CaNd2Te4 (I-42d) was studied in r²SCAN+rVV10, where its volume equals 30.9 Å³ per atom.
MgZn4InAlO8 (P2/m) was studied in r²SCAN, where its volume equals 11.5 Å³ per atom.
Within r²SCAN+rVV10, Hg2SnS4 (I-42m) is found to have a volume of 25.9 Å³ per atom.
Within r²SCAN, MgGa2GeN4 (R-3) is found to have a volume of 17.2 Å³ per atom.
Ir4Si3As (Cmc21) was studied in r²SCAN, where its volume equals 14.7 Å³ per atom.
Pa2PbC (P-3m1) was studied in r²SCAN, where its volume equals 21.8 Å³ per atom.
CaMg2P2 (P-3m1) was studied in r²SCAN, where its volume equals 21.5 Å³ per atom.
Within r²SCAN+U, Ba2MoO4 (Immm) is found to have a volume of 15.8 Å³ per atom.